r²SCAN+rVV10 run on SiO₂ glass of ordinary density modelled by the bond-switching method, one H2 molecule, lowest-energy solute site in one amorphous cell, centred 3.06 Å from the nearest atom of the solute-free host, minimum solute–host separation r(H–O) = 2.77 Å (remark: not checked against measurements; the glass is a bond-switching model) finished: ΔE_sol (free gas → dissolved state, negative if exothermic) = -0.13 eV, zero-point correction to the dissolution energy = 0.05 eV
r²SCAN+rVV10 run on organosilicate glass (SiCOH) with two methyl groups to three Si (modelled as Si27C18O45H54), one HF molecule, at one cell's lowest site, centred 1.47 Å from the nearest atom of the undisturbed glass, closest contact H to O 1.62 Å (remark: not checked against measurements; the glass is a bond-switching model) finished: ΔE_sol (free gas → dissolved state, negative if exothermic) = -0.58 eV, zero-point correction to the dissolution energy = 0.07 eV
r2SCAN meta-GGA run on nickel monoaluminide in Pm3̄m, No. 221, Pt dopant on a Ni site (Pt(Ni)) (remark: not checked against measurements) finished: solution energy of Pt relative to bulk Pt and bulk Ni = -0.57 eV
r2SCAN meta-GGA run on Mo atom inserted into amorphous Zn₂SiO₄, +1 charge state, Fermi level at the middle of the gap, averaged over supercells using the most stable site in each (remark: not checked against measurements; a learned potential made the glass; an electronic state is unsure) finished: solution energy referenced to bulk Mo = 0.96 eV, solution energy referenced to the isolated Mo atom = -4.65 eV